Calculated properties

formula & symmetry & theory & electronic dielectric permittivity ε$_{el}$ (r2SCAN meta-GGA) & observed \\
\hline
L-LiTa$_{3}$O$_{8}$ & - & DFT-r2SCAN & 4.67 & - \\
InAlN$_{2}$ & P3m1 & DFT-r2SCAN & 5.61 & - \\
Cu$_{2}$HgSiTeS$_{3}$ & Cm & DFT-r2SCAN & 9.19 & - \\
Li$_{2}$Tl$_{2}$SnTe$_{4}$ & Fmm2 & DFT-r2SCAN & 9.73 & - \\
double perovskite UMgSr$_2$O$_6$ & - & DFT-r2SCAN & 3.85 & - \\
CdIn2GeN4 & I-42m & DFT-r2SCAN & 7.73 & - \\
CuZn$_{2}$GaTe$_{4}$ & I-42m & DFT-r2SCAN & 9.38 & - \\
Mg$_{2}$Ge$_{3}$O$_{8}$ & C2/m & DFT-r2SCAN & 3.28 & - \\
sulvanite-type Cu$_{3}$VSe$_{4}$ & - & DFT-r2SCAN & 7.73 & - \\
Zn$_{4}$TeSe$_{3}$ & Pmm2 & DFT-r2SCAN & 6.81 & - \\
ilmenite-type CuVO$_{3}$ & R-3 & DFT-r2SCAN & 17.57 & - \\
Sr2Zr3O8 & C2/m & DFT-r2SCAN & 3.65 & - \\
Mg$_{2}$Sn$_{2}$Sb$_{3}$P & C2 & DFT-r2SCAN & 11.32 & - \\
GaAl3N4 & Pm & DFT-r2SCAN & 4.47 & - \\
PtSnSe & P2$_{1}$3 & DFT-r2SCAN & 21.37 & - \\
sphalerite (ZnS) & - & DFT-r2SCAN & 5.43 & electronic permittivity 5.2 (sphalerite) \\
Rb2SeCl4 & I4/mmm & DFT-r2SCAN & 2.80 & - \\
Ag$_{2}$HgSiSeS$_{3}$ & Cm & DFT-r2SCAN & 7.25 & - \\
KCOF$_{3}$ & P2$_{1}$/c & DFT-r2SCAN & 1.98 & - \\
Dy2TeS2 & Immm & DFT-r2SCAN & 6.20 & - \\
Rb$_{3}$Nb(O$_{2}$)$_{4}$ & I-42m & DFT-r2SCAN & 2.67 & - \\
δ-GaSe & P6$_{3}$mc & DFT-r2SCAN & 6.76 & GaSe (phase not stated): electronic permittivity 7 (single crystal, optical dielectric constant) \\
Ba$_{3}$V$_{2}$O$_{8}$ & R-3m & DFT-r2SCAN & 3.68 & - \\
KAlSiO$_{4}$ & P31c & DFT-r2SCAN & 2.37 & - \\
Mg$_{2}$CdSe$_{3}$ & C2/c & DFT-r2SCAN & 6.89 & - \\
Cu3TaTe4 & P-43m & DFT-r2SCAN & 8.85 & - \\
BaPd$_{2}$S$_{4}$ & P2$_{1}$/m & DFT-r2SCAN & 9.17 & - \\
Cs$_{2}$MgTe$_{2}$ & Ibam & DFT-r2SCAN & 3.95 & - \\
C$_{4}$P$_{2}$F$_{12}$ & P2$_{1}$/c & DFT-r2SCAN & 2.25 & - \\
α-Mg$_{2}$V$_{2}$O$_{7}$ & - & DFT-r2SCAN & 3.57 & - \\
CdAlBiTe & Pmn21 & DFT-r2SCAN & 11.04 & - \\
AgCu$_{3}$Ga$_{4}$Se$_{8}$ & P1 & DFT-r2SCAN & 9.19 & - \\